Simulation summary

Formula  Symmetry  System  Theory  Remark  Result
MgTaF6  Fm-3m, cubic  -  PBEsol  -  DOS near EF (about ±0.2 eV) 1.650 states/eV per atom; shear modulus (VRH average) 32.04 GPa; Hill-averaged Young's modulus 84.81 GPa; C11 197.3 GPa; C12 21.43 GPa; C44 13.70 GPa
Ti2TaW3  Cmmm  -  AM05  -  DOS near EF (about ±0.2 eV) 1.282 states/eV per atom
Mg3Cd  Pm-3m, cubic  -  r²SCAN+rVV10+SOC  -  DOS near EF (about ±0.2 eV) 0.380 states/eV per atom
LuOs2Al2B  P4/mmm, tetragonal  -  rev-vdW-DF2+U  -  DOS near EF (about ±0.2 eV) 0.353 states/eV per atom
BaSrZn  P4/mmm  on the lattice of BaCaZn  OFR2  -  DOS near EF (about ±0.2 eV) 0.907 states/eV per atom
BaIrNiAg  R3m, rhombohedral  -  PBEsol  -  DOS near EF (about ±0.2 eV) 0.757 states/eV per atom; ⟨vF⟩ 2.191 10⁵ m/s; shear modulus (VRH average) 26.27 GPa; Hill-averaged Young's modulus 70.16 GPa; C11 149.0 GPa; C12 54.79 GPa
RuRh4Al5  P4/m, tetragonal  -  WC  -  DOS near EF (about ±0.2 eV) 0.160 states/eV per atom
Na5Al2  R-3m, rhombohedral  -  PBEsol  -  DOS near EF (about ±0.2 eV) 0.492 states/eV per atom; shear modulus (VRH average) 7.52 GPa; Hill-averaged Young's modulus 19.68 GPa; C11 35.53 GPa; C12 9.17 GPa; C13 4.88 GPa
D022 TaPd3  I4/mmm  +3% biaxial strain in the (001) plane  TM  -  DOS near EF (about ±0.2 eV) 0.391 states/eV per atom; ⟨vF⟩ 4.988 10⁵ m/s; elastic strain energy 25.10 meV atom⁻¹; mean in-plane stress (negative in compression) 8.257 GPa
Ti6N  P-31m, trigonal  +1.5% biaxial strain parallel to (0001), zero out-of-plane strain  r2SCAN  -  DOS near EF (about ±0.2 eV) 0.759 states/eV per atom; elastic strain energy 7.157 meV atom⁻¹; mean in-plane stress (negative in compression) 4.717 GPa
MgPd5Se  P4/mmm, tetragonal  using the MgPd5Te cell parameters  r2SCAN  -  DOS near EF (about ±0.2 eV) 0.326 states/eV per atom
LaRuRhAs2  I-4m2, tetragonal  -  vdW-DF2  -  DOS near EF (about ±0.2 eV) 0.642 states/eV per atom
VMoS2Se2  P-6m2, hexagonal  -  rSCAN  -  DOS near EF (about ±0.2 eV) 0.282 states/eV per atom; near-EF spin polarization -37.43 %; largest on-site spin moment 1.043 μ_B
B2 ruthenium monoaluminide  -  +1.5% biaxial strain parallel to (110), zero out-of-plane strain  r²SCAN+SOC  -  DOS near EF (about ±0.2 eV) 0.781 states/eV per atom; ⟨vF⟩ 5.550 10⁵ m/s
MnFe2Pd3  P4/mmm, tetragonal  using the MnFe2Co3 cell parameters  r2SCAN  -  DOS near EF (about ±0.2 eV) 0.782 states/eV per atom; near-EF spin polarization -76.44 %; largest on-site spin moment 3.898 μ_B
Mn2FePd  Pmm2, orthorhombic  under an applied pressure of 4 GPa  r2SCAN  doubtful: the cells may be in different spin or electronic states, so their differences needn't come from the stated change  DOS near EF (about ±0.2 eV) 0.602 states/eV per atom; ⟨vF⟩ 3.739 10⁵ m/s